{"formula": "Y2PtZn", "sg": "P4/mmm", "xc": "PBEsol", "formation energy [eV per atom]": -0.79}
{"formula": "KHBr2", "sg": "C2/c", "xc": "LDA", "remark": "doubtful: it includes the strain energy of another functional's geometry", "formation energy [eV per atom]": -1.24}
{"formula": "VTi₃C₂Si₂", "sg": "#25", "xc": "r²SCAN+SOC", "formation energy [eV per atom]": -0.35}
{"formula": "Ta4Nb3", "sg": "R-3m", "xc": "PET-OMAD-S (machine-learned potential)", "formation energy [eV per atom]": 0.00}
{"formula": "CaAg₂SiSTe₃", "sg": "#8", "xc": "r²SCAN+D3(BJ)-ATM", "formation energy [eV per atom]": -0.61}
{"formula": "K₃Tl₂InO₆", "sg": "#12", "xc": "r2SCAN", "formation energy [eV per atom]": -1.39}
{"formula": "CrAlH₆", "sg": "#148", "xc": "BEEF-vdW", "formation energy [eV per atom]": 0.16}
{"formula": "ordered Mg₀.₅Hg₀.₅PbP₂", "sg": "#82", "xc": "rSCAN", "remark": "doubtful: it includes the strain energy of another functional's geometry", "formation energy [eV per atom]": -0.02}
{"formula": "La₂ScSnN", "sg": "#123", "xc": "TM", "formation energy [eV per atom]": -1.09}
{"formula": "CaMnBrCl₅", "sg": "#1", "xc": "LDA", "remark": "doubtful: it includes the strain energy of another functional's geometry", "formation energy [eV per atom]": -1.68}
{"formula": "VGeO₄", "sg": "#82", "xc": "PBEsol", "formation energy [eV per atom]": -1.91}
{"formula": "HgPb2Cl4", "sg": "C2/m", "xc": "PET-OMAD-S (machine-learned potential)", "formation energy [eV per atom]": -0.93}